Compound, Symmetry, System, Method, Result
tetragonal Cs2Na2OIBr, "I4mm, #107", -, MACE-MPA-0 (machine-learned potential), mean atomic volume 33.8 Å³/atom
tetragonal PtNi2Ga, "P4/mmm, #123", -, PET-OMat-S (machine-learned potential), lowest zone-center optical phonon frequency (negative if imaginary) 101.8 cm⁻¹
Pt2Mo-type VNi2, "Immm, #71", under biaxial strain of -1.6% in the (001) plane, r2SCAN-L, average DOS within approximately ±0.2 eV of the Fermi level 0.815 states/eV per atom; mean Fermi speed 3.598 10⁵ m/s
Mg4LaAl3, P4/mmm, -, r2SCAN+SOC, enthalpy of formation -0.15 eV per atom